Simulation summary

Compound  Space group  System  Method  Remark  Result
AgZnInSe3  Cm  (010) surface, 8.3 Å film  optB88-vdW  doubtful: it includes the strain energy of another functional's geometry  surface energy γ 0.41 J m-2
double perovskite Ba2LuSbO6  -  neutral helium interstitial (He_i), 40 atoms/cell  HISS  -  theoretical largest gap near E_F 6.384 eV; theoretical occupied-unoccupied gap 6.384 eV
Ba3NiSb2O9  P-3m1, no. 164  -  HSE06 hybrid DFT  -  theoretical largest gap near E_F 2.198 eV; theoretical occupied-unoccupied gap 2.198 eV; maximum spin magnetic moment on a single atom 1.777 Bohr magnetons
SrAu2Al2(100)  P4/nmm, no. 129  8.9 Å thick film  WC  -  DOS within ~0.2 eV of E_F 0.478 states/eV per atom
Mo3Pd13  Amm2, no. 38  neutral molybdenum monovacancy (V_Mo) (next to 1 Mo and 11 Pd), 32 atoms/cell  r²SCAN+rVV10+SOC  -  DOS within ~0.4 eV of E_F 0.931 states/eV per atom
CoAl5  P-3m1  (10-10) surface, 7.3 Å film  HSE06 hybrid DFT  doubtful  spin polarization around the Fermi energy 3.63 %
RbGeO6I  P312, no. 149  neutral native germanium interstitial (Ge_i), supercell size: 27 atoms, reference: pure elements  r2SCAN meta-GGA  -  formation energy 0.72 eV
IrZn2Ge(0001)  P6_3/mmc, no. 194  4.1 Å thick film  HISS  -  DOS within ~0.2 eV of E_F 0.161 states/eV per atom
TiNiCu4Al2  Pmmm, no. 47  +1% (010) epitaxial strain, {100} in tetragonal indexing  GGA-PBEsol  -  DOS within ~0.4 eV of E_F 0.581 states/eV per atom
Ni3PdAu3In2  Cm  -  r2SCAN meta-GGA  -  mean Pd–neighbor distance (12 nearest neighbors) 2.810 angstrom; mean Ni–neighbor distance (12 nearest neighbors) 2.789 angstrom
Mo4Mn5CrFe2  C2/m, no. 12  -  GGA-PBEsol  -  incompressibility 304 GPa
Hf3Co2NiSi3  P3m1  (11-20) surface, 3.9 Å film  r2SCAN meta-GGA  -  average nearest-neighbor distance 2.275 angstrom; extent of the slab's atomic coordinates along the surface normal 2.812 angstrom; smallest interatomic separation 2.185 angstrom